At the r2SCAN ΔSCF on r2SCAN+rVV10 geometries level, a surface Zn atom (bonded to 3 O, and to F of the adsorbate; 1.4 Å below the adsorbate-free surface's top heavy atom) beside reacted ClF3 (split into ClF2 (on O and Zn) and F (on Zn)) on hydroxylated wurtzite ZnO(0001), with 5.6 bridging OH per nm² (coverage 0.92 per nm²) (remark: its lab check passed, but had no case like this; the slab has an unscreened polarization field; the slab's own field lowers the top's lines by roughly 0.2 eV against the substrate's; its calibration, in a metal, may not carry over; other products may be lower) shows a binding energy Eb of the zinc 2p3/2 level with respect to the vacuum level of the surface without adsorbates (calibrated to one measured line) of 1024.45 eV.